According to hybrid DFT (HSE06), interstitial O near the interface of SiO2 on 4H-SiC(11-20) (1.7 Å into the 4H-SiC from interface 2, bonded to 3 Si at charge +2, bonded to 1 C + 1 Si at charge -2) (remark: one site in one model; includes a wider rearrangement of the stack; this method missed its lab check) has a defect effective U parameter centered on charge state -1 of -0.21 eV.
At the DFT (r2SCAN) level, an O vacancy near the interface of orthorhombic HfO2(100) on amorphous SiO2 (4.5 Å from interface 1 on the orthorhombic HfO2 side, site coordinated by 3 Hf) (remark: one site in one model; the same calculation in HSE06 missed its lab check) shows a defect effective U parameter centered on charge state 0 of 1.16 eV and a defect effective U parameter centered on charge state -1 of -0.23 eV.
According to HISS, gallium vacancy near the heterointerface of pseudomorphic Al0.5Ga0.5N grown on GaN(0001) (1.0-Å depth in Al0.5Ga0.5N relative to interface 2, where Al0.5Ga0.5N meets the (000-1) N-face of GaN, 4 bonds to N) (remark: one site in one model; the defect moves or rebonds away from this site; the same calculation in HSE06 missed its lab check) has a defect effective U parameter centered on charge state +3 of 0.87 eV.
According to DFT (r2SCAN), an oxygen vacancy near the a-Al2O3/β-Ga2O3(-201) interface (β-Ga2O3 side of interface 1, 1.1 Å deep, site bound to 3 Ga atoms) (remark: one site in one model; not converged with the cell's size; the same calculation in HSE06 missed its lab check) has a defect effective U parameter centered on charge state +1 of -0.59 eV.
At the TASK level, interstitial O near the interface of Al2O3 on cation-terminated In0.5Ga0.5As(001) (0.7 Å into the In0.5Ga0.5As from interface 2, the lower cation-terminated (001) face of In0.5Ga0.5As against Al2O3, bonded to 1 As + 1 In at charge +2, bonded to 1 Al + 1 Ga + 1 In at charge -2) (remark: one site in one model; includes a wider rearrangement of the stack; the defect moves or rebonds away from this site; not converged with the cell's size; a charge may be bound only by the small cell; its depth differs with its charge; the same calculation in HSE06 missed its lab check) shows a defect effective U parameter centered on charge state -1 of -0.79 eV.
According to HISS, a Ga vacancy near the interface of SiO2 on the polar faces of Al0.25Ga0.75N (IF 1, metal-face (0001) Al0.25Ga0.75N against SiO2, depth 5.8 Å in Al0.25Ga0.75N, NN: 4 N) (remark: one site in one model; not converged with the cell's size; an unsure charge correction; a broken-symmetry spin state; the same calculation in HSE06 missed its lab check) has a defect effective U parameter centered on charge state -1 of 0.62 eV.
At the TASK level, nitrogen substituting for oxygen near the interface of amorphous SiO2 on amorphous InGaZnO4 (1.3 Å deep in the a-InGaZnO4 layer measured from interface 1, bonded to 1 Ga and 2 In) (remark: one site in one model; not converged with the cell's size; the same calculation in HSE06 missed its lab check) shows a defect effective U parameter centered on charge state 0 of 1.18 eV.
According to TASK, an O vacancy near the interface of SiO2 on a Si0.75Ge0.25(110) layer strained to the Si lattice (3.4 Å deep in the a-SiO2 layer measured from interface 2, bonded to 2 Si) (remark: one site in one model; the carrier is trapped on other atoms nearby; its rebonding leaves an atom further out short of a bond; the same calculation in HSE06 missed its lab check) has a defect effective U parameter centered on charge state +1 of -1.52 eV.